- GaN(0001) covered by 3/4 ML OH + 1/4 ML H<sub>2</sub>O at Ga atop sites, band of the Ga-O stretch of OH bonded to Ga (mixed with the torsion of OH bonded to Ga; motion of the slab's own bonds; 10 modes per cell), 1.0 nm² cell: rev-vdW-DF2 (remark: the slab has an unscreened polarization field) harmonic wavenumber (intensity-weighted mean) 574 cm-1